With r²SCAN, we obtain for orthorhombic HfTi2Sn [No. 63] an EFG tensor eigenvalue Vzz for Hf of -9.22 ×10²¹ V/m², an EFG asymmetry parameter η at the Hf site of 0.03, a modulus of the hafnium nuclear quadrupole coupling e²Qq/h of 751 MHz, a highest pure quadrupole resonance frequency of hafnium of 161 MHz, an EFG tensor eigenvalue Vzz for Sn of -0.86 ×10²¹ V/m² and an EFG asymmetry parameter η at the Sn site of 0.11.
Calculations on TiPt2Zn3 [C2/m] with r²SCAN yield an EFG tensor eigenvalue Vzz for Ti of 1.58 ×10²¹ V/m², an EFG asymmetry parameter η at the Ti site of 0.11, a modulus of the titanium nuclear quadrupole coupling e²Qq/h of 9.43 MHz and a highest pure quadrupole resonance frequency of titanium of 2.02 MHz.
With r²SCAN, we obtain for trigonal RbMgRu2O8 [No. 147] a ruthenium site moment of 0.59 μ_B.
With r²SCAN+U, we obtain for tetragonal Ce3AmV4O16 [No. 115] a 5d-projected electron count per Ce site in the occupied bands of 1.1, a normalized first moment of the occupied Ce 5d projected density of states about EF of -5.32 eV, a 4f-projected electron count per Ce site in the occupied bands of 1.2, a normalized first moment of the occupied Ce 4f projected density of states about EF of -0.49 eV, a 6d-projected electron count per Am site in the occupied bands of 1.1 and a normalized first moment of the occupied Am 6d projected density of states about EF of -5.28 eV.
With r²SCAN, we obtain for Sr2Au3Ga2 [Cmcm] an EFG tensor eigenvalue Vzz for Ga of 5.66 ×10²¹ V/m², an EFG asymmetry parameter η at the Ga site of 0.28, a modulus of the gallium nuclear quadrupole coupling e²Qq/h of 23.4 MHz and a highest pure quadrupole resonance frequency of gallium of 11.8 MHz.
Calculations on rhombohedral La2Mg5Zn12 [No. 166] with r²SCAN yield an average Bader charge of La of 1.37 e, an average Bader charge of Mg of 1.43 e and an average Bader charge of Zn of -0.82 e.
Calculations on xenotime YPO4 with r²SCAN yield an average atomic basin volume of yttrium from Bader analysis of 11.8 Å3, an average atomic basin volume of phosphorus from Bader analysis of 2.7 Å3 and an average atomic basin volume of oxygen from Bader analysis of 14.3 Å3.
With r²SCAN, we obtain for orthorhombic Mg5ZnGa6 [No. 71] a B0 of 57 GPa.
With r²SCAN, we obtain for Co2IrPt [R-3m] an ε2^inter(3 eV) of 16 and an ε2^inter(5 eV) of 6.7.
Calculations on tetragonal Sc2Ir5GaSi2 [No. 127] with r²SCAN yield a mean interband ε″ (800–2500 nm) of 31.
With r²SCAN, we obtain for tetragonal TiNF [No. 129] an average Bader charge of Ti of 2.20 e, an average Bader charge of N of -1.52 e and an average Bader charge of F of -0.67 e.
Calculations on monoclinic Li3PaSe4 [No. 13] with r²SCAN yield an average volume per atom of 22.2 A^3/atom.
Calculations on Pd6Au3Al [P21/m] with r²SCAN yield a ρλ figure of merit along the worst transport axis of 16.3 ×10⁻¹⁶ Ω m².
With r²SCAN, we obtain for tetragonal CaNiCuGe2 [No. 119] a C11 of 169 GPa, a C12 of 39.7 GPa, a C13 of 69.9 GPa, a C33 of 150 GPa, a C44 of 43.9 GPa and a C66 of 32.0 GPa.
Calculations on orthorhombic Cu3Si [No. 44] with r²SCAN yield a computed energy band gap of 0.00 eV.
Calculations on orthorhombic AuInSn [No. 62] with r²SCAN yield an unscreened plasma energy of the conduction electrons of 6.09 eV, a smallest eigenvalue of the unscreened plasma frequency tensor of 5.86 eV, a position of the lowest plasmon resonance of 12.65 eV, a localised surface plasmon Q factor (−ε1/ε2) for 633 nm light of 0.67, a solar absorptivity of the opaque material of 26 % and a VLT (10 nm film) of 15 %.
Calculations on monoclinic Ba2ThCd2Sb4 [No. 12] with r²SCAN+rVV10 yield a computed smallest direct gap of 0.39 eV and a computed electronic band gap Eg with SOC included of 0.20 eV.
Calculations on monoclinic Ni3Pt4Zn2 [No. 12] with r²SCAN yield an intraband plasma frequency of 4.52 eV, a √⟨v_F²⟩ of 4.41 ×10⁵ m/s, a ρλ of 14.0 ×10⁻¹⁶ Ω m², an ωp,min of 4.28 eV, a maximum plasma frequency of 4.90 eV and a resistivity scaling figure of merit ρλ for the best axis of 12.7 ×10⁻¹⁶ Ω m².
With r²SCAN, we obtain for triclinic Cu5Sc5O13 [No. 1] an average Bader charge of Cu of 1.11 e, an average Bader charge of Sc of 2.11 e and an average Bader charge of O of -1.24 e.
Calculations on orthorhombic La2SbS5Br [No. 62] with r²SCAN yield a modulus of the bromine nuclear quadrupole coupling e²Qq/h of 12.5 MHz and a highest pure quadrupole resonance frequency of bromine of 6.77 MHz.
Calculations on tetragonal Zr3Rh2 [No. 123] with r²SCAN yield an average atomic basin volume of zirconium from Bader analysis of 16.3 Å3 and an average atomic basin volume of rhodium from Bader analysis of 22.1 Å3.
Calculations on cubic Ba4TiAs4 [No. 218] with r²SCAN+rVV10 shifted to the HSE06 gap yield a RI (long-wavelength limit) of 2.92, an ε∞ of 8.54, a n(589 nm) of 3.65, an optical absorption edge at 1 μm⁻¹ (direct transitions only) of 1.64 eV, a computed absorption onset relative to the band gap of 0.02 eV and an optical absorption edge at 10 μm⁻¹ (direct transitions only) of 1.84 eV.
Calculations on orthorhombic Cu2RhF6 [No. 58] with r²SCAN+U yield a 3d-projected electron count per Cu site in the occupied bands of 9.5, a normalized first moment of the occupied Cu 3d projected density of states about EF of -2.95 eV, a 4d-projected electron count per Rh site in the occupied bands of 7.1, a normalized first moment of the occupied Rh 4d projected density of states about EF of -3.13 eV, a 2p-projected electron count per F site in the occupied bands of 5.6 and a normalized first moment of the occupied F 2p projected density of states about EF of -6.10 eV.
With r²SCAN + SOC, we obtain for monoclinic C8H16N4O2 [No. 14] a valence-band spin splitting Δv of 0.00 meV, a valence-band spin-splitting coefficient α of 0.00 eV Å, a magnitude of the conduction-band spin splitting of 0.00 meV and a linear spin-splitting coefficient of the conduction band of 0.00 eV Å.